Computed values

Crystal  Space group  Case  Functional  Remark  Result
tetragonal HfRuCuSi₂  I4̄m2  +2.25% biaxial strain in (001), no Poisson relaxation  MACE-MPA-0 (machine-learned potential)  without LO-TO splitting  top zone-centre optical mode 428 cm⁻¹
orthorhombic Si₂CN₄  Aea2  -  SevenNet-0+D3(BJ) (machine-learned potential)  -  atomic volume 13.3 A^3/atom